Simulation summary

- AuPO4 (I-4): PET-MAD-S 1.6 (machine-learned potential) (remark: without LO-TO splitting) highest optical phonon frequency at Γ 1000 1/cm
- chalcopyrite CdSnAs2 (I-42d): DFT (PBEsol) (remark: without LO-TO splitting) highest optical phonon frequency at Γ 223 1/cm
- beta-AuSe, [001] axis strained uniaxially by +1%: rVV10 (remark: without LO-TO splitting) highest optical phonon frequency at Γ 207 1/cm
- Sc2MgSe4 spinel: DFT (r2SCAN) (remark: without LO-TO splitting) highest optical phonon frequency at Γ 299 1/cm
- Mg2Pb4TeSSe4 (C2/m): PET-MAD-S 1.6 (machine-learned potential) (remark: without LO-TO splitting) highest optical phonon frequency at Γ 208 1/cm
- MoRh2Cu (Pmmm): PET-OMat-S (machine-learned potential) (remark: without LO-TO splitting) highest optical phonon frequency at Γ 223 1/cm
- Ca2Si3O8 (C2/m): DFT (PBEsol) (remark: without LO-TO splitting) highest optical phonon frequency at Γ 790 1/cm
- RbInSbH (P3m1): SevenNet-0+D3(BJ) (machine-learned potential) (remark: without LO-TO splitting) highest optical phonon frequency at Γ 1150 1/cm
- InAl3Sb4 (Pmm2), +1.6% strain along the [100] axis, no transverse cell relaxation: DFT (r2SCAN) (remark: without LO-TO splitting) highest optical phonon frequency at Γ 324 1/cm
- Ca2AuAs (Fm-3m): DFT (r2SCAN) (remark: without LO-TO splitting) highest optical phonon frequency at Γ 193 1/cm
- Be2CdZnSe4 (Amm2): DFT (r2SCAN) (remark: without LO-TO splitting) highest optical phonon frequency at Γ 507 1/cm
- Mg2Zn2S3Te (R3m), ε_biax = +1.5% in the (0001) plane: BLYP (remark: without LO-TO splitting) highest optical phonon frequency at Γ 367 1/cm
- PbSn5S6 (C2/m): DFT (PBEsol) (remark: without LO-TO splitting) highest optical phonon frequency at Γ 228 1/cm
- GaAl3BSb5 (R3m): SevenNet-l3i5 (machine-learned potential) (remark: without LO-TO splitting) highest optical phonon frequency at Γ 478 1/cm
- BaPdSnSi2 (I4mm): PET-OMAD-S (machine-learned potential) (remark: without LO-TO splitting) highest optical phonon frequency at Γ 278 1/cm
- RhCu3 (P-6m2): hybrid DFT (HSE06) (remark: without LO-TO splitting) highest optical phonon frequency at Γ 244 1/cm
- MgCdZnSe3 (P63mc): PET-OMAD-S (machine-learned potential) (remark: without LO-TO splitting) highest optical phonon frequency at Γ 314 1/cm
- PbSnSSe (Cm): DFT (r2SCAN) (remark: without LO-TO splitting) highest optical phonon frequency at Γ 258 1/cm
- HfTiSb (P4/nmm): PET-MAD-S 1.6 (machine-learned potential) (remark: without LO-TO splitting) highest optical phonon frequency at Γ 302 1/cm
- MnAu5 (P-62m), +4.5% shear strain between [0001] and [1-100]: DFT (PBEsol) (remark: without LO-TO splitting) highest optical phonon frequency at Γ 176 1/cm
- Zn3Ge5 (R-3m): DFT (PBEsol) (remark: without LO-TO splitting) highest optical phonon frequency at Γ 200 1/cm
- RbCsTe (P4/nmm): PBEsol+D3 (remark: without LO-TO splitting) highest optical phonon frequency at Γ 96 1/cm
- TiNiCuSi2 (I-4m2), in the unit cell of ZrNiCuSi2: hybrid DFT (HSE06) (remark: without LO-TO splitting) highest optical phonon frequency at Γ 531 1/cm
- ScAgS2 (P-421m): DFT (r2SCAN) (remark: without LO-TO splitting) highest optical phonon frequency at Γ 312 1/cm